DFT results

HSE06 predicts that Ba₂FeO₄ (P2₁/c, No. 14) has a largest unsigned sphere-projected magnetic moment among iron sites of 2.98 Bohr magnetons and a largest unsigned sphere-projected magnetic moment among oxygen sites of 0.15 Bohr magnetons.
r2SCAN shifted to the HSE06 gap gives TiSnF6 (C2/c) a refractive index at 589 nm for light polarized along b of 1.75, a principal index of refraction at λ = 589 nm with vibration direction 41° from c of 1.75 and a n (λ = 589 nm, E at 27° to a) of 1.79.
r2SCAN gives ScMnFe (Imma) a magnitude of CQ(Mn) of 23.5 MHz, a highest Mn NQR frequency of 6.99 MHz, a main component Vzz of the EFG tensor at Fe of -2.75 ×10²¹ V/m² and a (Vxx − Vyy)/Vzz at the Fe site of 0.36.
r2SCAN predicts that NiGeP₃ (Cc, No. 9) has a real dielectric function ε1(633 nm) of 10 and an ε2 at 633 nm of 16.
r2SCAN gives Y₂PdZn (P4/mmm, No. 123) a ħω_p of 4.90 eV, a √⟨v_F²⟩ of 5.81 ×10⁵ m/s, a ρλ of 12.4 ×10⁻¹⁶ Ω m², a plasma frequency along the direction where it is lowest of 4.65 eV, a largest intraband plasma frequency of 5.37 eV and a ρ × λ (best axis) of 9.83 ×10⁻¹⁶ Ω m².
r2SCAN gives FePd₂Au₃ (P1̄, No. 2) a volume of 15.9 Å3/atom.
r2SCAN predicts that NaCaTaO₄ (Cmcm, No. 63) has an average Na Bader charge of 0.88 e, an average Ca Bader charge of 1.64 e, an average Ta Bader charge of 2.77 e and an average O Bader charge of -1.32 e.
r2SCAN+rVV10 gives CsYIn₂I₆ (R3, No. 146) a volume of 47.4 Å3/atom.